Calculated properties

## BiV5O10 (space group P1, no. 1)
r2SCAN+U shifted to the HSE06 gap results
calculated absorption onset relative to the band gap: 0.04 eV
direct absorption onset at α = 10 μm⁻¹: 1.14 eV
optical absorption coefficient for vertical transitions at a wavelength of 589 nm: 26 per μm
η_max of an ideal 0.5 μm thick solar cell (direct transitions only): 29.2 %

## NdPuZn2Sb2O2 (space group P4mm, no. 99)
r2SCAN shifted to the HSE06 gap results
remark: 4f levels left out
calculated absorption onset relative to the band gap: 0.03 eV
direct absorption onset at α = 10 μm⁻¹: 2.42 eV
optical absorption coefficient for vertical transitions at a wavelength of 589 nm: 6.8 per μm
η_max of an ideal 0.5 μm thick solar cell (direct transitions only): 23.6 %

## CsK2TaTe4 (space group I-42m, no. 121)
r2SCAN+rVV10 shifted to the HSE06 gap results
calculated absorption onset relative to the band gap: 0.05 eV
direct absorption onset at α = 10 μm⁻¹: 2.43 eV
optical absorption coefficient for vertical transitions at a wavelength of 589 nm: 3.0 per μm
η_max of an ideal 0.5 μm thick solar cell (direct transitions only): 23.4 %

## TmCrO4 (space group I4122, no. 98)
r2SCAN+U shifted to the HSE06 gap results
remark: 4f levels left out
calculated absorption onset relative to the band gap: 0.40 eV
direct absorption onset at α = 10 μm⁻¹: 2.34 eV
optical absorption coefficient for vertical transitions at a wavelength of 589 nm: 0.00 per μm
η_max of an ideal 0.5 μm thick solar cell (direct transitions only): 9.3 %

## Cs2Li2FeO4 (space group P-1, no. 2)
r2SCAN+U shifted to the HSE06 gap results
calculated absorption onset relative to the band gap: 0.01 eV
direct absorption onset at α = 10 μm⁻¹: 2.60 eV
optical absorption coefficient for vertical transitions at a wavelength of 589 nm: 0.00 per μm
η_max of an ideal 0.5 μm thick solar cell (direct transitions only): 10.4 %

## RbFeZrSe3 (space group P21/m, no. 11)
r2SCAN+rVV10 shifted to the HSE06 gap results
calculated absorption onset relative to the band gap: 0.01 eV
direct absorption onset at α = 10 μm⁻¹: 1.99 eV
optical absorption coefficient for vertical transitions at a wavelength of 589 nm: 15 per μm
η_max of an ideal 0.5 μm thick solar cell (direct transitions only): 27.8 %

## TlBiGeS3 (space group P21/m, no. 11)
r2SCAN shifted to the HSE06 gap + SOC results
calculated absorption onset relative to the band gap: 0.41 eV
direct absorption onset at α = 10 μm⁻¹: 1.79 eV
optical absorption coefficient for vertical transitions at a wavelength of 589 nm: 23 per μm
η_max of an ideal 0.5 μm thick solar cell (direct transitions only): 17.6 %

## Rb2Cr2TiSe6 (space group C2/m, no. 12)
r2SCAN+rVV10 shifted to the HSE06 gap results
calculated absorption onset relative to the band gap: 0.18 eV
direct absorption onset at α = 10 μm⁻¹: 1.56 eV
optical absorption coefficient for vertical transitions at a wavelength of 589 nm: 11 per μm
η_max of an ideal 0.5 μm thick solar cell (direct transitions only): 27.9 %

## RbTl2GeS3 (space group C2/m)
r2SCAN+rVV10 shifted to the HSE06 gap results
calculated absorption onset relative to the band gap: 0.27 eV
direct absorption onset at α = 10 μm⁻¹: 3.04 eV
optical absorption coefficient for vertical transitions at a wavelength of 589 nm: 0.00 per μm
η_max of an ideal 0.5 μm thick solar cell (direct transitions only): 10.6 %

## CaYCuSe2S (space group Cmcm, no. 63)
r2SCAN shifted to the HSE06 gap results
calculated absorption onset relative to the band gap: 0.74 eV
direct absorption onset at α = 10 μm⁻¹: 3.56 eV
optical absorption coefficient for vertical transitions at a wavelength of 589 nm: 0.00 per μm
η_max of an ideal 0.5 μm thick solar cell (direct transitions only): 8.5 %

## KAg5F8 (space group P1)
r2SCAN shifted to the HSE06 gap results
calculated absorption onset relative to the band gap: 0.06 eV
direct absorption onset at α = 10 μm⁻¹: 1.32 eV
η_max of an ideal 0.5 μm thick solar cell (direct transitions only): 31.1 %

## UBrClF (space group R3m)
r2SCAN+rVV10 shifted to the HSE06 gap results
calculated absorption onset relative to the band gap: 0.09 eV
direct absorption onset at α = 10 μm⁻¹: 3.01 eV
optical absorption coefficient for vertical transitions at a wavelength of 589 nm: 0.00 per μm
η_max of an ideal 0.5 μm thick solar cell (direct transitions only): 6.3 %

## Ba2ZnB2S6 (space group C2/m)
r2SCAN shifted to the HSE06 gap results
calculated absorption onset relative to the band gap: 0.55 eV
direct absorption onset at α = 10 μm⁻¹: 3.63 eV
optical absorption coefficient for vertical transitions at a wavelength of 589 nm: 0.0057 per μm
η_max of an ideal 0.5 μm thick solar cell (direct transitions only): 8.3 %

## Sr2YPaN4 (space group P2/m)
r2SCAN shifted to the HSE06 gap results
calculated absorption onset relative to the band gap: 0.29 eV
direct absorption onset at α = 10 μm⁻¹: 2.88 eV
optical absorption coefficient for vertical transitions at a wavelength of 589 nm: 1.6 per μm
η_max of an ideal 0.5 μm thick solar cell (direct transitions only): 18.7 %

## δ-cesium lead iodide (space group Pnma, no. 62)
r2SCAN shifted to the HSE06 gap + SOC results
calculated absorption onset relative to the band gap: 0.03 eV
direct absorption onset at α = 10 μm⁻¹: 2.97 eV
optical absorption coefficient for vertical transitions at a wavelength of 589 nm: 0.00 per μm
η_max of an ideal 0.5 μm thick solar cell (direct transitions only): 11.5 %

## Sr2MnNbO6 (space group C2/m)
r2SCAN+U shifted to the HSE06 gap results
calculated absorption onset relative to the band gap: 0.46 eV
direct absorption onset at α = 10 μm⁻¹: 4.48 eV
optical absorption coefficient for vertical transitions at a wavelength of 589 nm: 0.00 per μm
η_max of an ideal 0.5 μm thick solar cell (direct transitions only): 5.8 %

## Ca2ZnSb2 (space group Cmc21, no. 36)
r2SCAN+rVV10 shifted to the HSE06 gap results
calculated absorption onset relative to the band gap: 0.39 eV
direct absorption onset at α = 10 μm⁻¹: 2.29 eV
optical absorption coefficient for vertical transitions at a wavelength of 589 nm: 5.4 per μm
η_max of an ideal 0.5 μm thick solar cell (direct transitions only): 15.3 %

## BaEr2Te4 (space group Pnma, no. 62)
r2SCAN+rVV10 shifted to the HSE06 gap results
remark: 4f levels left out
calculated absorption onset relative to the band gap: 0.81 eV
direct absorption onset at α = 10 μm⁻¹: 2.75 eV
optical absorption coefficient for vertical transitions at a wavelength of 589 nm: 0.87 per μm
η_max of an ideal 0.5 μm thick solar cell (direct transitions only): 13.4 %

## NaSe2 (sodium tetraselenide) (space group I-42d, no. 122)
r2SCAN+rVV10 shifted to the HSE06 gap results
calculated absorption onset relative to the band gap: 0.06 eV
direct absorption onset at α = 10 μm⁻¹: 2.23 eV
optical absorption coefficient for vertical transitions at a wavelength of 589 nm: 0.28 per μm
η_max of an ideal 0.5 μm thick solar cell (direct transitions only): 19.5 %

## AuInTe2 (space group Pccm, no. 49)
r2SCAN+rVV10 shifted to the HSE06 gap results
calculated absorption onset relative to the band gap: 0.87 eV
direct absorption onset at α = 10 μm⁻¹: 2.60 eV
optical absorption coefficient for vertical transitions at a wavelength of 589 nm: 1.7 per μm
η_max of an ideal 0.5 μm thick solar cell (direct transitions only): 12.4 %

## YICl (space group C2/m)
r2SCAN+rVV10 shifted to the HSE06 gap results
calculated absorption onset relative to the band gap: 0.32 eV
direct absorption onset at α = 10 μm⁻¹: 1.43 eV
optical absorption coefficient for vertical transitions at a wavelength of 589 nm: 18 per μm
η_max of an ideal 0.5 μm thick solar cell (direct transitions only): 24.8 %

## Y2SnS4 (space group C2/m, no. 12)
r2SCAN+rVV10 shifted to the HSE06 gap results
calculated absorption onset relative to the band gap: 0.65 eV
direct absorption onset at α = 10 μm⁻¹: 2.63 eV
optical absorption coefficient for vertical transitions at a wavelength of 589 nm: 0.00 per μm
η_max of an ideal 0.5 μm thick solar cell (direct transitions only): 12.4 %

## Li2CaCeBr8 (space group P-1, no. 2)
r2SCAN+rVV10 shifted to the HSE06 gap results
calculated absorption onset relative to the band gap: 0.15 eV
direct absorption onset at α = 10 μm⁻¹: 2.79 eV
optical absorption coefficient for vertical transitions at a wavelength of 589 nm: 0.00 per μm
η_max of an ideal 0.5 μm thick solar cell (direct transitions only): 13.4 %

## Cu2MnSnTe3S (space group Cm, no. 8)
r2SCAN+rVV10 shifted to the HSE06 gap results
calculated absorption onset relative to the band gap: 0.03 eV
direct absorption onset at α = 10 μm⁻¹: 1.42 eV
optical absorption coefficient for vertical transitions at a wavelength of 589 nm: 21 per μm
η_max of an ideal 0.5 μm thick solar cell (direct transitions only): 27.7 %